Calculations on aqueous In-N scission with F⁻ as the etching species (InF2(H2O)-NHIn(OH)2(H2O) cluster for InN) (3 extra explicit H2O, [etchant] = 1 M, incoming ligand coordinates to the metal first) with PBE0-D3(BJ)/SMD//B3LYP-D4 (remark: this method missed its lab check; the metal has fewer neighbors than in many solids, so may react far more easily than its film; the metal may hold too few waters; ωB97M-V's barriers on metals are below measured ones; forms with a further bridge, which can be much lower, were left out) yield an activation free energy at 25 °C (largest rise from the reactants or any earlier minimum) of 74.2 kJ/mol and a base-10 logarithm of the per-bond Eyring rate in s⁻¹ at 25 °C and an etchant concentration of 1 mol L⁻¹ of -0.2.
Calculations on a pair made of the oxygen self-interstitial and the oxygen self-interstitial in InGaZnO4 (indium gallium zinc oxide) (space group P2/m) (ordered cation arrangement, net magnetization 1 μB (q = -1), 0 μB (q = -2)) with DD-r2SCAN (remark: one charge is never the lowest (negative U); the pair isn't bound at some charges; such values missed their lab check) yield a vertical electron photoionization energy of the defect in charge state -2 of 2.66 eV, a vertical optical emission energy, defect to valence band, charge -2 before capture of 1.42 eV and a vertical photoionization energy for hole emission from charge state -1 of 4.06 eV.
With HSE06 ΔSCF, we obtain for a Ga atom (bonded to 1 O at 1.79 Å and 2 N at 1.84 to 1.85 Å; bonded to the added O; 0.9 Å into the GaN from the interface at the Ga face (0001) of GaN) at a Ga dangling bond (backed by three N) with added O (charge +1; 0.3 Å into the GaN from the interface at the Ga face (0001) of GaN) in a stack of SiO2 on the polar faces of GaN (remark: atoms' shifts narrowly missed their lab check; one small model of the interface) a Ga 2p XPS peak shift towards higher binding energy from the mean peak position inside defect-free GaN of 1.32 eV.
Calculations on ruthenium diffusion via vacancies in NbSi2 (niobium silicide) (space group P6222) (Nb-site substitutional–vacancy pair, vacancy also on the Nb site) with DFT (r2SCAN) (remark: not checked against measurements) yield a solute–vacancy binding enthalpy at 0 K (positive when the pair is bound) of 0.40 eV.
Calculations on an ordered monolayer of the sulfonic acid C4H10O3S (R-SO3H → RSO3* + ½ H2, R = butyl) on clean Al(111) (surface density 4.84 molecules per nm², 1 in each cell) with optB88-vdW on rev-vdW-DF2 geometries (remark: not checked against measurements; noisy by about 0.05 eV) yield a substrate work function before coating of 4.26 eV.
Calculations on an H atom (neighbours Ga at 1.57 Å (which has 3 O), Zn at 1.72 Å (3 O); nearest O at 2.48 and 2.59 Å) at an O vacancy with one H 3.2 Å away (charge -1; as H on metal; the missing O was bonded to 1 In, 1 Ga and 1 Zn; the metals nearest to the vacant site are In at 1.7 Å, In at 2.0 Å, In at 2.3 Å, Zn at 2.3 Å and Zn at 3.7 Å) in non-crystalline In–Ga–Zn oxide with [In]:[Ga]:[Zn] = 5:1:6 with DFT (r2SCAN) (remark: such values missed their lab check, which had only other elements; a learned potential made the glass; the structure isn't a minimum in HSE06; metals trap two of the electrons, and in HSE06 such forms are almost never as stable as charge +1) yield a ²H C_Q of 0.095 MHz and an EFG asymmetry parameter η of 0.15.
Calculations on the W primary knock-on atom (PKA) in WS2 (tungsten sulfide) (2H, struck atom bonded to 6 S, 150-atom supercell, T = 0 K, r2SCAN+rVV10 lattice, kick direction near 3° off [10-10], 65° from pointing at a bonded neighbour, straight-line path 1.4 Å from the W atom 2.8 Å in front, one run after a 35.7 eV kick) with r2SCAN molecular dynamics yield a number of displaced atoms remaining (interstitial, off-site or antisite) of 2, a number of replacement atoms (excluding antisites) of 1 and a distance between the initial and final positions of the primary knock-on atom (PKA) of 3.4 Å.
Calculations on the etch reaction CuCl(s) + Hacnac(g) → Cu(acnac)(g) + HCl(g) (acnac = 4-iminopent-2-en-2-olate) of bulk solid phase of CuCl (space group F-43m) with r2SCAN+rVV10 yield an energy change of the overall reaction per etched atom of 2.59 eV.